Calculated properties

fluorinated β-Ga₂O₃(010), θ(F) = 11.6 nm⁻², reaction Ga(CO)* + CO(g) → Ga(CO)2* at a top Ga atom (originally bonded to 3 F and 2 O), periodic surface cell, 1.37 nm² in area / ωB97M-V//r2SCAN+rVV10 (remark: not checked against measurements; a state may be metastable; the surface is metastable, as it has a lower form) / energy change on ligand uptake: 0.42 eV
amorphous Al2O3 with 7.2 F per nm², reaction Al(NMe2)2* + F* + HNMe2(g) → Al(NMe2)3* + HF(g) at a top Al atom (originally bonded to 2 O and 2 F), 1.11 nm² cell / rev-vdW-DF2//r2SCAN+rVV10 (remark: not checked against measurements; a state may be metastable; one patch of a glass that a learned potential made; the surface is metastable, as it has a lower form) / energy change on ligand uptake: 1.09 eV
bare monoclinic HfO2(-111), reaction Hf* + Htfac(g) → Hf(tfac)* + H* (on O) (tfac = trifluoroacetylacetonate) at a top Hf atom (originally bonded to 6 O), 1.31 nm² cell / r2SCAN+rVV10 (remark: not checked against measurements) / energy change on ligand uptake: -3.02 eV
HfF4(100), reaction Hf(CH3)3* + F* + Al(CH3)3(g) → Hf(CH3)4* + AlF(CH3)2(g) at a top Hf atom (originally bonded to 6 F), 1.52 nm² cell / r2SCAN+rVV10 (remark: not checked against measurements) / energy change on ligand uptake: 0.88 eV
amorphous AlF3, reaction Al(NMe2)2* + F* + HNMe2(g) → Al(NMe2)3* + HF(g) at a top Al atom (originally bonded to 5 F), 1.39 nm² cell / r2SCAN+rVV10 (remark: not checked against measurements; one site of one small amorphous model) / energy change on ligand uptake: 1.59 eV
HfF₄(100) facet, reaction Hf* + F* + CH3OH(g) → Hf(OCH3)* + HF(g) at a top Hf atom (originally bonded to 6 F), periodic surface cell, 1.52 nm² in area / rev-vdW-DF2//r2SCAN+rVV10 (remark: not checked against measurements) / energy change on ligand uptake: -0.07 eV
ScF3(100) at its fivefold site, reaction Sc* + F* + CH4(g) → Sc(CH3)* + HF(g) at a top Sc atom (originally bonded to 5 F), 1.62 nm² cell / HSE06-D3(BJ)//r2SCAN+rVV10 (remark: not checked against measurements; a state may be metastable) / energy change on ligand uptake: 2.92 eV
NiCl₂(101̄4) facet, reaction Ni* + NH3(g) → Ni(NH3)* at a top Ni atom (originally bonded to 5 Cl), periodic surface cell, 1.44 nm² in area / r2SCAN+rVV10 (remark: not checked against measurements) / energy change on ligand uptake: -1.27 eV
fluorinated monoclinic ZrO2(-111), with 18.0 F per nm², reaction Zr(CH3)* + F* + CH4(g) → Zr(CH3)2* + HF(g) at a top Zr atom (originally bonded to already come out onto the surface, 6.4 Å from its site, and has 6 F), in a rebuilt form of the surface, 1.33 nm² cell / rev-vdW-DF2//r2SCAN+rVV10 (remark: not checked against measurements; includes a rearrangement of the surface; the surface has many rebuilt forms, and lower ones may exist; the surface is metastable, as it has a lower form) / energy change on ligand uptake: 2.45 eV
5-coordinated surface site of GaF₃ (011̄2), reaction Ga(CH3)* + F* + CH4(g) → Ga(CH3)2* + HF(g) at a top Ga atom (originally bonded to 5 F), periodic surface cell, 2.01 nm² in area / rev-vdW-DF2//r2SCAN+rVV10 (remark: not checked against measurements; a state may be metastable) / energy change on ligand uptake: 1.53 eV
amorphous SiO₂ (1.4 free OH per nm²), reaction Si* + Hacac(g) → Si(acac)* + H* (on O) at a top Si atom (originally bonded to 4 O), periodic surface cell, 1.45 nm² in area / HSE06-D3(BJ)//r2SCAN+rVV10 (remark: not checked against measurements; one patch of a glass that a learned potential made; the site is in a strained three-membered ring; the surface is metastable, as it has a lower form) / energy change on ligand uptake: -1.56 eV
LiF(100) facet, reaction Li* + F* + SiI4(g) → LiI* + SiFI3(g) at a top Li atom (originally bonded to 5 F), periodic surface cell, 1.18 nm² in area / RPBE//r2SCAN+rVV10 (remark: not checked against measurements) / energy change on ligand uptake: 0.14 eV
fluorinated wurtzite ZnO(10-10), with 11.9 F per nm², reaction Zn(py)* + pyridine(g) → Zn(py)2* (py = pyridine) at a top Zn atom (originally bonded to 4 F and 1 O), 1.34 nm² cell / RPBE//r2SCAN+rVV10 (remark: not checked against measurements; a state may be metastable; the surface is metastable, as it has a lower form) / energy change on ligand uptake: -0.42 eV
fluorinated In₂O₃(111) surface of the bixbyite phase at a F coverage of 3.4 nm⁻², reaction In(C2H5)* + F* + Zn(C2H5)2(g) → In(C2H5)2* + ZnF(C2H5)(g) at a top In atom (originally bonded to 3 O and 3 F), periodic surface cell, 1.78 nm² in area / rev-vdW-DF2//r2SCAN+rVV10 (remark: not checked against measurements; a state may be metastable) / energy change on ligand uptake: 1.61 eV
SnF₄(001) facet, reaction Sn* + TMEDA(g) → Sn(TMEDA)* (TMEDA = tetramethylethylenediamine) at a top Sn atom (originally bonded to 6 F), periodic surface cell, 1.65 nm² in area / rev-vdW-DF2//r2SCAN+rVV10 (remark: not checked against measurements) / energy change on ligand uptake: -2.13 eV
bare Cu2O(111), reaction Cu* + Htfac(g) → Cu(tfac)* + H* (on O) (tfac = trifluoroacetylacetonate) at a top Cu atom (originally bonded to 1 O), 1.24 nm² cell / rev-vdW-DF2//r2SCAN+rVV10 (remark: not checked against measurements) / energy change on ligand uptake: -1.10 eV
YF₃(010) facet, reaction Y(CH3)2* + F* + CH4(g) → Y(CH3)3* + HF(g) at a top Y atom (originally bonded to 8 F), periodic surface cell, 1.66 nm² in area / RPBE//r2SCAN+rVV10 (remark: not checked against measurements) / energy change on ligand uptake: 4.20 eV
InF3(01-12), reaction InBr* + F* + HBr(g) → InBr2* + HF(g) at a top In atom (originally bonded to 6 F), 1.17 nm² cell / r2SCAN+rVV10 (remark: not checked against measurements; a state may be metastable) / energy change on ligand uptake: -0.06 eV
bare rutile SnO2(110), reaction Sn(OCH3)2* + CH3OH(g) → Sn(OCH3)3* + H* (on O) at a top Sn atom (originally bonded to 5 O), 1.29 nm² cell / HSE06-D3(BJ)//r2SCAN+rVV10 (remark: not checked against measurements; a state may be metastable; sensitive to the slab's thickness) / energy change on ligand uptake: -0.77 eV
bare rutile TiO2(110), reaction Ti* + CH3COOH(g) → Ti(CH3COO)* + H* (on O) at a top Ti atom (originally bonded to 5 O), 1.15 nm² cell / r2SCAN+rVV10 (remark: not checked against measurements; sensitive to the slab's thickness) / energy change on ligand uptake: -2.29 eV